Computed values

transition-state theory on r2SCAN+rVV10 gives the reaction Mo(CO)5* + H2 → Mo(CO)4(H2)* + CO on β-Si3N4(0001) with 6.0 OH and 6.0 NH per nm², carrying the product of Mo(CO)6 → Mo(CO)5* + CO (1.50 nm² cell, gas at 10 Pa) (remark: not checked against measurements; the ligand could probably leave far faster unaided; the slab has a lower form) a log10 of the site-normalized net reaction rate in s⁻¹ at 150 °C, with competing channels neglected of -8.0, a log10 of the site-normalized net reaction rate in s⁻¹ at 250 °C, with competing channels neglected of -5.2, a log10 of the site-normalized net reaction rate in s⁻¹ at 350 °C, with competing channels neglected of -3.3 and a log10 of the site-normalized net reaction rate in s⁻¹ at 450 °C, with competing channels neglected of -2.0. transition-state theory on r2SCAN+rVV10 predicts that the reaction O-H* + SiPh(OMe)3 → O-SiPh(OMe)2* + MeOH (SiPh(OMe)3 = trimethoxy(phenyl)silane) on methylated amorphous SiO2 (a model of SiOCH), with 2.8 Si-CH3 and 1.4 OH per nm² (1.45 nm² cell, gas at 10 Pa) (remark: this method missed its lab check on sticking probabilities; one patch of a glass that a learned potential made; the slab may have a lower form) has a log10 of the site-normalized net reaction rate in s⁻¹ at 150 °C, with competing channels neglected of -6.5, a log10 of the site-normalized net reaction rate in s⁻¹ at 250 °C, with competing channels neglected of -6.1, a log10 of the site-normalized net reaction rate in s⁻¹ at 350 °C, with competing channels neglected of -5.8 and a log10 of the site-normalized net reaction rate in s⁻¹ at 450 °C, with competing channels neglected of -5.6. transition-state theory on rev-vdW-DF2//r2SCAN+rVV10 gives the reaction [C2H5O]* + HfI4 → I* + [C2H5O]HfI3 at a full inhibitor layer of ethanol (bound by EtOH + OH* → C2H5O* + H2O; 5.9 per nm²), less one molecule per cell, on amorphous HfO2 with 6.7 OH/nm² (1.19 nm² cell, gas at 10 Pa) (remark: not checked against measurements; a lower path may exist; from a constrained structure, not a true saddle; in the adsorbed product the ligand only bridges to the surface; one patch of a glass that a learned potential made; the top may be a constrained point on the way into the layer; with estimated vibrations) a log10 of the site-normalized net reaction rate in s⁻¹ at 150 °C, with competing channels neglected of -3.6, a log10 of the site-normalized net reaction rate in s⁻¹ at 250 °C, with competing channels neglected of -3.3 and a log10 of the site-normalized net reaction rate in s⁻¹ at 350 °C, with competing channels neglected of -3.1. transition-state theory on optB88-vdW//r2SCAN+rVV10 predicts that the reaction HfCp(NMe2)3 → C11H22HfN3* + H* (by C-H scission; HfCp(NMe2)3 = (cyclopentadienyl)tris(dimethylamido)hafnium) at a full inhibitor layer of butanethiol (bound by BuSH → C4H9S* + ½ H2; 6.1 per nm²) on clean copper (111) surface (1.48 nm² cell, gas at 10 Pa) (remark: not checked against measurements; a surface atom is drawn up, over an unknown barrier; from a constrained structure, not a true saddle; the final products' energy is unknown; with estimated vibrations) has a log10 of the site-normalized net reaction rate in s⁻¹ at 150 °C, with competing channels neglected of -42.4, a log10 of the site-normalized net reaction rate in s⁻¹ at 250 °C, with competing channels neglected of -34.8 and a log10 of the site-normalized net reaction rate in s⁻¹ at 350 °C, with competing channels neglected of -29.6. transition-state theory on ωB97M-V//r2SCAN+rVV10 gives the reaction [C4H9O3P]H* + HfCl4 → [C4H9O3P]HfCl3* + HCl at a full inhibitor layer of butylphosphonic acid (bound by BuPO3H2 + OH* → PC4H10O3* + H2O; 5.4 per nm²) on amorphous Al2O3 with 7.2 OH/nm² (1.11 nm² cell, gas at 10 Pa) (remark: not checked against measurements; a product has no bond to the surface, and might desorb; from a constrained structure, not a true saddle; one patch of a glass that a learned potential made; other bonds change too; the reference layer relaxed to a lower form; the slab has a lower form; the top may be a constrained point on the way into the layer; with estimated vibrations) a log10 of the site-normalized net reaction rate in s⁻¹ at 150 °C, with competing channels neglected of -4.4, a log10 of the site-normalized net reaction rate in s⁻¹ at 250 °C, with competing channels neglected of -3.6 and a log10 of the site-normalized net reaction rate in s⁻¹ at 350 °C, with competing channels neglected of -3.0. transition-state theory on rev-vdW-DF2//r2SCAN+rVV10 predicts that the reaction C6H11* + H2 → C6H12 + H* at a full inhibitor layer of 3-hexyne (bound by hexyne + H* → C6H11*; 2.7 per nm²) on amorphous TiO2 with 4.1 OH/nm² (1.46 nm² cell, gas at 10 Pa) (remark: r2SCAN+rVV10 missed its lab check on layers' densities and losses; one patch of a glass that a learned potential made; the loss may only thin the layer; with estimated vibrations) has a log10 of the site-normalized net reaction rate in s⁻¹ at 150 °C, with competing channels neglected of -33.7, a log10 of the site-normalized net reaction rate in s⁻¹ at 250 °C, with competing channels neglected of -26.8, a log10 of the site-normalized net reaction rate in s⁻¹ at 350 °C, with competing channels neglected of -22.1 and a log10 of the site-normalized net reaction rate in s⁻¹ at 450 °C, with competing channels neglected of -18.7. transition-state theory on rev-vdW-DF2//r2SCAN+rVV10 gives the reaction C4H11OSi* + H2O → SiMe3(OMe) + OH* at a full inhibitor layer of methoxytrimethylsilane (bound by SiMe3(OMe) → SiC4H11O* + ½ H2; 2.7 per nm²) on bare W(110) (1.48 nm² cell, gas at 10 Pa) (remark: r2SCAN+rVV10 missed its lab check on layers' densities and losses; some of the layer's molecules broke further as it was packed; the loss may only thin the layer) a log10 of the site-normalized net reaction rate in s⁻¹ at 150 °C, with competing channels neglected of -2.8, a log10 of the site-normalized net reaction rate in s⁻¹ at 250 °C, with competing channels neglected of -2.4, a log10 of the site-normalized net reaction rate in s⁻¹ at 350 °C, with competing channels neglected of -2.1 and a log10 of the site-normalized net reaction rate in s⁻¹ at 450 °C, with competing channels neglected of -1.8. transition-state theory on optB88-vdW//r2SCAN+rVV10 gives the reaction PCl3 → PCl2* + Cl* on Ge(100)-2×1:H, with a single H on every dimer atom (1.28 nm² cell, gas at 10 Pa) (remark: r2SCAN+rVV10 missed its lab check on sticking probabilities; a lower path may exist; a structure isn't fully relaxed; other bonds change too; the product can fall back, so it assumes a further step that takes 1 s; the saddle may be that of another motion; with estimated vibrations) a log10 of the site-normalized net reaction rate in s⁻¹ at 150 °C, with competing channels neglected of -16.7, a log10 of the site-normalized net reaction rate in s⁻¹ at 250 °C, with competing channels neglected of -13.4, a log10 of the site-normalized net reaction rate in s⁻¹ at 350 °C, with competing channels neglected of -11.7 and a log10 of the site-normalized net reaction rate in s⁻¹ at 450 °C, with competing channels neglected of -11.7. transition-state theory on HSE06-D3(BJ)//r2SCAN+rVV10 predicts that the reaction O-H* + Ru(EtCp)2 → O-Ru(EtCp)* + EtCpH (Ru(EtCp)2 = bis(ethylcyclopentadienyl)ruthenium) at a full inhibitor layer of butanal (bound by butanal + H* → C4H9O*; 3.0 per nm²) on hydroxylated monoclinic ZrO2(-111), with 4.5 bridging OH per nm² (1.33 nm² cell, gas at 10 Pa) (remark: not checked against measurements; from a constrained structure, not a true saddle; the final products' energy is unknown; with estimated vibrations) has a log10 of the site-normalized net reaction rate in s⁻¹ at 150 °C, with competing channels neglected of -42.4, a log10 of the site-normalized net reaction rate in s⁻¹ at 250 °C, with competing channels neglected of -34.7 and a log10 of the site-normalized net reaction rate in s⁻¹ at 350 °C, with competing channels neglected of -29.4. transition-state theory on HSE06-D3(BJ)//r2SCAN+rVV10 gives the reaction Si-H* + Ru(EtCp)2 → Si-Ru(EtCp)* + EtCpH (Ru(EtCp)2 = bis(ethylcyclopentadienyl)ruthenium) at a full inhibitor layer of (dimethylamino)trimethylsilane (bound by SiMe3(NMe2) + H* → SiC3H9* + C2H7N; 3.4 per nm²) on OH/H-terminated Si(100)-(2×1) (one of each per dimer, all OH on the same side of the dimer row) (1.18 nm² cell, gas at 10 Pa) (remark: not checked against measurements; crowded by its periodic images; from a constrained structure, not a true saddle; the final products' energy is unknown; with estimated vibrations) a log10 of the site-normalized net reaction rate in s⁻¹ at 150 °C, with competing channels neglected of -88.5, a log10 of the site-normalized net reaction rate in s⁻¹ at 250 °C, with competing channels neglected of -72.3 and a log10 of the site-normalized net reaction rate in s⁻¹ at 350 °C, with competing channels neglected of -61.2. transition-state theory on r2SCAN+rVV10 gives the reaction Ru(tmm)(CO)3 → C7H5O3Ru* + H* (by C-H scission; Ru(tmm)(CO)3 = tricarbonyl(trimethylenemethane)ruthenium) at a full inhibitor layer of methanesulfonic acid (bound by MeSO3H → CH3SO3* + ½ H2; 5.7 per nm²) on bare Ru(0001) (1.57 nm² cell, gas at 10 Pa) (remark: not checked against measurements; a higher saddle may lie on the way; an inhibitor lifts off the surface, over an unknown barrier; assumes that the H is carried off; includes a rearrangement of the surface; the inhibitors move aside, over an unknown barrier; with estimated vibrations) a log10 of the site-normalized net reaction rate in s⁻¹ at 150 °C, with competing channels neglected of -30.1, a log10 of the site-normalized net reaction rate in s⁻¹ at 250 °C, with competing channels neglected of -24.6 and a log10 of the site-normalized net reaction rate in s⁻¹ at 350 °C, with competing channels neglected of -20.8. transition-state theory on rev-vdW-DF2//r2SCAN+rVV10 predicts that the reaction Mo(PhEt)2 → C16H19Mo* + H* (by C-H scission; Mo(PhEt)2 = bis(ethylbenzene)molybdenum) at a full inhibitor layer of aniline (bound by aniline → C6H6N* + ½ H2; 2.6 per nm²) on bare Mo(110) (1.54 nm² cell, gas at 10 Pa) (remark: not checked against measurements; a by-product's leaving isn't counted; a spectator ligand has slipped on or left its metal; a structure isn't fully relaxed; an unconfirmed saddle; other bonds change too; the inhibitors move aside, over an unknown barrier; with estimated vibrations) has a log10 of the site-normalized net reaction rate in s⁻¹ at 150 °C, with competing channels neglected of -22.8, a log10 of the site-normalized net reaction rate in s⁻¹ at 250 °C, with competing channels neglected of -18.9 and a log10 of the site-normalized net reaction rate in s⁻¹ at 350 °C, with competing channels neglected of -16.1.